Simulation summary

Crystal; Case; Functional; Remark; Result
OH-terminated α-cristobalite SiO₂(101) bearing 4.9 single Si–OH groups per square nanometer; "O atom (in C12H14O3Y; bonded to 2 O) of the adsorbed product of the step O-Y(MeCp)2* + O3 → O-Y(MeCp)(MeCpO3)* (earlier: Y(MeCp)3 binds at O-H and loses MeCp as MeCpH), at a coverage of 0.61/nm²"; HSE06 ΔSCF on r²SCAN+rVV10 geometries; "its lab check passed, but had no case like this; the product may have lower forms; less sure, as electrons probably drifted into a level that the hole pulls down"; "O 1s binding energy (referenced to the vacuum level of the adsorbate-free surface, calibrated to one measured line) 540.06 eV; EB(O 1s) − EB(substrate O 1s) 2.11 eV"
hydroxylated monoclinic HfO₂(001) surface (7.6 bridging OH/nm²); "O atom (in C5HF6O2; bonded to C, and to Hf of the surface) of reacted hexafluoroacetylacetone (enol) (split into C5HF6O2 (on Hf) and H (on O)), at a coverage of 0.95/nm²"; HSE06 ΔSCF on r²SCAN+rVV10 geometries; "its lab check passed, but had no case like this; other products may be lower"; "O 1s binding energy (referenced to the vacuum level of the adsorbate-free surface, calibrated to one measured line) 536.97 eV; EB(O 1s) − EB(substrate O 1s) 1.66 eV"
clean (10-10)-oriented AlN surface; O atom (bonded to N, and to Al of the surface) of intact adsorbed N2O, at a coverage of 1.08/nm²; HSE06 ΔSCF on r²SCAN+rVV10 geometries; its lab check passed, but had no case like this; O 1s binding energy (referenced to the vacuum level of the adsorbate-free surface, calibrated to one measured line) 536.44 eV
hydroxylated α-Al2O3(1-102), with 4.1 terminal OH and 4.1 bridging OH per nm²; "O atom (bonded to H and C, and to Al of the surface; accepting an H bond from O, donating an H bond to O) of intact adsorbed EtOH, coverage 0.82 per nm²"; r²SCAN ΔSCF on r²SCAN+rVV10 geometries; -; "O 1s binding energy (referenced to the vacuum level of the adsorbate-free surface, calibrated to one measured line) 538.28 eV; EB(O 1s) − EB(substrate O 1s) 2.46 eV; ΔBE_initial(O 1s) vs. substrate peak 1.89 eV; O 1s final-state shift vs. the substrate line 0.57 eV"